Calculated properties

At the r2SCAN level, Li4PaNp3S8 (R-3m, rhombohedral) shows a ΔHf of -1.84 eV per atom. At the r2SCAN level, Ta2V3Cr (R-3m, rhombohedral) shows a ΔHf of -0.14 eV per atom.